DFT results

GGA-PBEsol gives hafnium silicate in I4₁md, No. 109 a mass density of 7.395 g/cm^3, a mean nearest-neighbour distance of 1.808 Å, a lattice parameter along the a axis of 6.381 Å, a c of 5.968 Å and an average Hf-site bond length (6 nearest neighbors) of 2.050 Å. When HfSiO4 (hafnon, zircon type, I41/amd) is measured, the density is 7 g/cm³.
GGA-PBEsol predicts that HfS2 in Fm-3m has a mass density of 6.946 g/cm^3, a mean nearest-neighbour distance of 2.661 Å, a lattice parameter along the a axis of 6.145 Å and an average S-site bond length (4 nearest neighbors) of 2.661 Å. In experiments on HfS2 (P-3m1), the density is 6.03 g/cm³.